ordered Sn0.25Si0.25Ge0.5 (space group Pmn2_1), neutral interstitial Ge, 32-atom supercell, referenced to the pure elements by GGA-PBE (remark: doubtful: it includes the strain energy of another functional's geometry) -> formation energy 3.34 eV
VTaNbC3 (space group P3m1), neutral C interstitial, 24-atom cell, from the pure elements by GGA-PBEsol -> formation energy 3.32 eV
SrGa2Al2 (space group Imm2), neutral interstitial Ga, 25-atom supercell, referenced to the pure elements by PET-OMAD-S (machine-learned potential) -> formation energy 1.81 eV
C15 HfW2, neutral Hf-site vacancy, 24-atom supercell, W-rich conditions by GGA-PBE -> formation energy 5.85 eV